Simulation summary

[LDA] Cu3Au-type La3In: energy of formation = -0.34 eV per atom
[rev-vdW-DF2] Sn8S3Se3Te2 (Pm, monoclinic): energy of formation = -0.45 eV per atom
[PW91] PtNi3SiGe3 (Pm) (remark: doubtful: it includes the strain energy of another functional's geometry): energy of formation = -0.38 eV per atom
[PW91] ScZn4 (I4/mmm) (remark: doubtful: it includes the strain energy of another functional's geometry): energy of formation = -0.19 eV per atom
[revPBE] Ge5SnN8 (Pm, monoclinic): energy of formation = 0.23 eV per atom
[PET-OMAD-S (machine-learned potential)] NbW3CN3 (Cm, monoclinic): energy of formation = -0.17 eV per atom
[PET-OMAD-S (machine-learned potential)] TaPbGe2 (P-4m2, tetragonal): energy of formation = 0.68 eV per atom
[SevenNet-l3i5 (machine-learned potential)] Mg3CdF8 (Amm2, orthorhombic): energy of formation = -3.21 eV per atom
[SevenNet-0 (machine-learned potential)] CeZnCuO4 (I4mm, tetragonal): energy of formation = -1.87 eV per atom
[MACE-MPA-0 (machine-learned potential)] LaY2AlO6 (Pmn2_1, orthorhombic): energy of formation = -3.33 eV per atom
[MACE-MPA-0 (machine-learned potential)] InSbNAs (R3m, rhombohedral) (remark: doubtful: it relaxed to a cell whose proportions differ from the given one's by over 8%): energy of formation = 0.28 eV per atom
[vdW-DF-C09] V2SSe3 (P3m1) (remark: doubtful: it includes the strain energy of another functional's geometry): energy of formation = -0.85 eV per atom